According to r2SCAN, zircon-type LuVO4 (ε_[001] = -1.2%, uniaxial) has a lowest zone-center optical phonon frequency (negative if imaginary) of 94.09 1/cm, a ⟨ε∞⟩ of 4.141, an isotropically averaged refractive index n(λ → ∞) of 2.035 and an optical anisotropy Δn (ne − no) of 0.178. According to PBEsol, CdGeAsSb (space group Cc) (-1% biaxial strain in the (100) plane) has a lowest zone-center optical phonon frequency (negative if imaginary) of 33.35 1/cm.